{"formula": "NiCo₂Fe (112̄0)", "sg": "R3m", "case": "7.4 Å slab", "xc": "PBEsol", "net magnetic moment [μB per atom]": 1.66}
{"formula": "CuBa₂Si₂O₇", "sg": "P4̄2₁m", "xc": "r2SCAN0", "net magnetic moment [μB per atom]": 0.08}
{"formula": "MnNaRb₂F₆", "case": "film, in (100) orientation,, roughly 12 angstroms thick", "xc": "AM05", "net magnetic moment [μB per atom]": 0.40}
{"formula": "copper(II) tantalate (100)", "sg": "P1̄", "case": "14.6 Å slab", "xc": "LDA+U", "remark": "not the ground state", "net magnetic moment [μB per atom]": 0.11}
{"formula": "ZnFeTi₄ (110)", "sg": "P4/mmm", "case": "8.3 Å slab", "xc": "r2SCAN", "net magnetic moment [μB per atom]": 0.34}
{"formula": "Cr₅MgTe₈", "sg": "F4̄3m", "xc": "HSE06", "net magnetic moment [μB per atom]": 1.14}
{"formula": "Sn₂AgLa₂", "case": "film, in (100) orientation,, roughly 8 angstroms thick, using the ordered phase's crystallographic axes, outermost lanthanum atoms replaced by cerium", "xc": "PBEsol", "net magnetic moment [μB per atom]": 0.27}
{"formula": "MnAu4Ag", "sg": "P4/mmm", "case": "(101) surface, 12.5 Å film", "xc": "HSE06", "remark": "not the ground state", "net magnetic moment [μB per atom]": 0.78}
{"formula": "CoNiGe", "sg": "P-62m", "case": "(10-10) surface, 5.7 Å film", "xc": "r2SCAN+rVV10", "net magnetic moment [μB per atom]": 0.61}
{"formula": "CrK₂FrO₄ (100)", "sg": "I4̄2m", "case": "6.4 Å slab", "xc": "r2SCAN", "net magnetic moment [μB per atom]": 0.12}
{"formula": "ZrMnSrN₃ (110)", "sg": "P2₁/m", "case": "9.0 Å slab", "xc": "PBEsol", "net magnetic moment [μB per atom]": 0.17}
{"formula": "PtCo₂", "case": "film, in (001) orientation,, thickness ≈ 11 Å, Rh substituted for the outermost Co", "xc": "r2SCAN", "net magnetic moment [μB per atom]": 1.31}
{"formula": "AlNiRh₂ (110)", "sg": "Fm3̄m", "case": "6.2 Å slab", "xc": "PBEsol", "net magnetic moment [μB per atom]": 0.25}
{"formula": "VZr₃Se₈", "sg": "R3̄m", "case": "2D slab, 2-layer stack", "xc": "r2SCAN+D3(BJ)", "net magnetic moment [μB per atom]": 0.10}
{"formula": "Ag₂Mn₂AsS₆ (110)", "sg": "C2/m", "case": "15.2 Å slab", "xc": "r2SCAN", "remark": "not the ground state", "net magnetic moment [μB per atom]": 0.64}
{"formula": "CsCaMnCl6", "sg": "C2", "case": "(100) surface, 3.5 Å film", "xc": "PBEsol+SOC", "net magnetic moment [μB per atom]": 0.44}
{"formula": "V2Ti2O7", "sg": "P-1", "xc": "HSE06", "net magnetic moment [μB per atom]": 0.36}
{"formula": "BaCaMn4Bi4", "sg": "Pm", "xc": "r2SCAN", "remark": "not the ground state", "net magnetic moment [μB per atom]": 1.70}
{"formula": "MnCrY₂O₆ (010)", "sg": "P2₁/c", "case": "5.6 Å slab", "xc": "HSE06", "remark": "not the ground state", "net magnetic moment [μB per atom]": 0.70}
{"formula": "CoCr₃ (001)", "sg": "Cmcm", "case": "8.0 Å slab", "xc": "PBEsol", "remark": "doubtful", "net magnetic moment [μB per atom]": 0.47}
{"formula": "IrFe₂", "sg": "C2/m", "xc": "HISS", "net magnetic moment [μB per atom]": 2.40}
{"formula": "Co₄Ir₄Zr₃HfSc₄", "sg": "P4̄3m", "xc": "PBEsol", "net magnetic moment [μB per atom]": 0.22}
{"formula": "Ni₂Co₂Fe₃ (112̄0)", "sg": "R3m", "case": "4.9 Å slab", "xc": "PBEsol", "net magnetic moment [μB per atom]": 1.87}
{"formula": "FeMnGe (010)", "sg": "Pmmn", "case": "7.5 Å slab", "xc": "PBEsol+SOC", "net magnetic moment [μB per atom]": 1.85}